{"formula": "Hf8 Mo1 V1", "sg": "No. 10", "case": "(1,1) superlattice", "xc": "AM05", "net magnetic moment [μB/atom]": 0.18}
{"formula": "Ca1 In1 Mg2 O1", "sg": "No. 123", "xc": "r2SCAN", "lattice constant a [Å]": 4.410, "lattice constant c [Å]": 4.769, "density [g/cm³]": 3.930, "mean distance to the nearest neighbour [Å]": 2.423, "mean distance from Ca to its 2 nearest neighbours [Å]": 2.385}
{"formula": "Al1 Ga1 Nb2 Ta2", "sg": "No. 187", "case": "(1,1) superlattice", "xc": "r2SCAN", "density [g/cm³]": 10.52, "mean distance to the nearest neighbour [Å]": 2.694, "lattice constant a [Å]": 4.643, "lattice constant c [Å]": 5.447, "mean distance from Al to its 11 nearest neighbours [Å]": 2.866, "mean distance from Ga to its 11 nearest neighbours [Å]": 2.867}
{"formula": "Cu2 Mo1 Ta1 Ti2", "sg": "No. 99", "case": "(1,1) superlattice", "xc": "PBEsol", "density of states within about 0.4 eV of the Fermi level [states/eV per atom]": 0.737}